DFT results

| compound | case | method | remark | result |
|---|---|---|---|---|
| pristine (111) facet of Al | ordered monolayer of the amine C8H19N (R-NH2 → RNH2*, R = octyl), 4.84 × 10¹⁴ molecules/cm², 1 per cell | rev-vdW-DF2 | not checked against measurements; a thicker slab binds a little more weakly | reaction energy per molecule (from the uncoated surface and the gas, negative if favourable) -1.21 eV; reaction energy per area (from the uncoated surface and the gas, negative if favourable) -5.8 eV/nm² |
| unfunctionalized AlN(10-10) | ordered monolayer of the thiol C6H5F9S (R-SH → RS* + H*, R = 1H,1H,2H,2H-perfluorohexyl, H* on a surface anion), 3.24 × 10¹⁴ molecules/cm², 1 per cell | r²SCAN+rVV10 on rev-vdW-DF2 geometries | not checked against measurements | reaction energy per molecule (from the uncoated surface and the gas, negative if favourable) -3.74 eV |
| bare tetragonal SrTiO3(001), TiO2-ended | ordered monolayer of the sulfonic acid C8H18O3S (R-SO3H → RSO3* + H*, R = octyl, H* on a surface anion), 2.2 molecules per nm², 2 per cell | BEEF-vdW on rev-vdW-DF2 geometries | not checked against measurements | reaction energy per molecule (from the uncoated surface and the gas, negative if favourable) -2.78 eV |
| pristine (111) facet of Au | ordered monolayer of the carboxylic acid C13H23F3O2 (R-COOH → RCOO* + ½ H2, R = 12,12,12-trifluorododecyl), 4.58 × 10¹⁴ molecules/cm², 1 per cell | optB88-vdW on rev-vdW-DF2 geometries | not checked against measurements; without the herringbone reconstruction | reaction energy per molecule (from the uncoated surface and the gas, negative if favourable) -1.25 eV |
| bare α-Al2O3(1-102) slab | ordered monolayer of the phosphonic acid C18H39O3P (R-PO(OH)2 → RPO3H* + H*, R = octadecyl, H* on a surface anion), 2.74 × 10¹⁴ molecules/cm², 2 per cell | BEEF-vdW on rev-vdW-DF2 geometries | not checked against measurements; protons moved, so the layer isn't quite the equation's product | reaction energy per molecule (from the uncoated surface and the gas, negative if favourable) -4.68 eV |
| unfunctionalized GaN(10-10) | ordered monolayer of the carboxylic acid C7H6O2 (R-COOH → RCOO* + H*, R = phenyl, H* on a surface anion), 2.43 × 10¹⁴ molecules/cm², 2 per cell | optB88-vdW on rev-vdW-DF2 geometries | not checked against measurements | reaction energy per molecule (from the uncoated surface and the gas, negative if favourable) -3.90 eV |
| bare MgO(100) | ordered monolayer of the phosphonic acid C12H27O3P (R-PO(OH)2 → RPO3H* + H*, R = dodecyl, H* on a surface anion), 3.25 molecules per nm², 2 per cell | optB88-vdW on rev-vdW-DF2 geometries | not checked against measurements | reaction energy per molecule (from the uncoated surface and the gas, negative if favourable) -3.63 eV |
| bare CoSi2(111), ending in a Si-Co-Si trilayer | ordered monolayer of the phosphonic acid C6H7O3P (R-PO(OH)2 → RPO3H* + ½ H2, R = phenyl), 4.1 × 10¹⁴ molecules/cm², 2 per cell | optB88-vdW on rev-vdW-DF2 geometries | not checked against measurements; a proton has passed between the heads, so the equation gives their average form; includes a rearrangement of the surface | reaction energy per molecule (from the uncoated surface and the gas, negative if favourable) -2.44 eV |
| bare hexagonal La2O3(0001) | ordered monolayer of the carboxylic acid C5H10O2 (R-COOH → RCOO* + H*, R = butyl, H* on a surface anion), 3.74 molecules per nm², 2 per cell | r²SCAN+rVV10 on rev-vdW-DF2 geometries | not checked against measurements; includes a rearrangement of the surface | reaction energy per molecule (from the uncoated surface and the gas, negative if favourable) -2.42 eV |
| pristine (0001) facet of Co | ordered monolayer of the sulfonic acid C10H5F17O3S (R-SO3H → RSO3* + ½ H2, R = 1H,1H,2H,2H-perfluorodecyl), 2.72 × 10¹⁴ molecules/cm², 1 per cell | r²SCAN+rVV10 on rev-vdW-DF2 geometries | not checked against measurements | reaction energy per molecule (from the uncoated surface and the gas, negative if favourable) -2.30 eV; work function of the uncoated surface 5.11 eV |
| pristine (110) facet of Ta | ordered monolayer of the phosphonic acid C7H9O3P (R-PO(OH)2 → RPO3H* + ½ H2, R = benzyl), 3.72 × 10¹⁴ molecules/cm², 2 per cell | r²SCAN+rVV10 on rev-vdW-DF2 geometries | not checked against measurements | reaction energy per molecule (from the uncoated surface and the gas, negative if favourable) -3.82 eV; work function of the uncoated surface 5.00 eV |
| bare rutile SnO2(110) | ordered monolayer of the phosphonic acid C6H6F9O3P (R-PO(OH)2 → RPO3H* + H*, R = 1H,1H,2H,2H-perfluorohexyl, H* on a surface anion), 3.11 molecules per nm², 2 per cell | BEEF-vdW on rev-vdW-DF2 geometries | not checked against measurements; sensitive to the slab's thickness; a proton has passed between the heads, so the equation gives their average form | reaction energy per molecule (from the uncoated surface and the gas, negative if favourable) -3.10 eV |
| pristine (111) facet of Ag | ordered monolayer of the alkyne C10H18 (R-C≡CH → RCC* + ½ H2, R = octyl), 5.56 × 10¹⁴ molecules/cm², 2 per cell | rev-vdW-DF2 | not checked against measurements | reaction energy per molecule (from the uncoated surface and the gas, negative if favourable) -0.68 eV; reaction energy per area (from the uncoated surface and the gas, negative if favourable) -3.8 eV/nm²; work function of the uncoated surface 4.77 eV |
| H-covered diamond(111) with one H per top C site | ordered monolayer of the alkene C6H12 (C-H* + R-CH=CH2 → C-CH2CH2R*, R = butyl), 5.21 × 10¹⁴ molecules/cm², 2 per cell | rev-vdW-DF2 | not checked against measurements | reaction energy per molecule (from the uncoated surface and the gas, negative if favourable) -0.63 eV; reaction energy per area (from the uncoated surface and the gas, negative if favourable) -3.3 eV/nm² |
| hydroxylated m-HfO2(-111) (terminal OH: 2.3 per nm², bridging OH: 2.3 per nm²) | ordered monolayer of the aminosilane C12H29NSi (O-H* + R-SiMe2(NMe2) → O-SiMe2R* + HNMe2, R = octyl), 2.29 × 10¹⁴ molecules/cm², 1 per cell | r²SCAN+rVV10 on rev-vdW-DF2 geometries | not checked against measurements | reaction energy per molecule (from the uncoated surface and the gas, negative if favourable) -1.58 eV |
| bare Rh(111) | ordered monolayer of the amine C6H7N (R-NH2 → RNH2*, R = phenyl), 3.22 molecules per nm², 1 per cell | r²SCAN+rVV10 on rev-vdW-DF2 geometries | not checked against measurements | reaction energy per molecule (from the uncoated surface and the gas, negative if favourable) -1.50 eV; work function of the uncoated surface 5.25 eV |